First-principles data

We ran r2SCAN meta-GGA on orthorhombic Hf2MoNb2Ta in Imma, #74 and found that its mean Mo–neighbor distance (13 nearest neighbors) is 3.026 angstrom.

We ran HSE06 hybrid DFT on a (010)-oriented monoclinic ordered CdS0.75Se0.25 surface in C2/m, #12 (d_slab = 5.8 Å) and found that its near-Fermi-level density of states (DOS, window half-width ≈ 0.2 eV) is 0.132 states/eV per atom.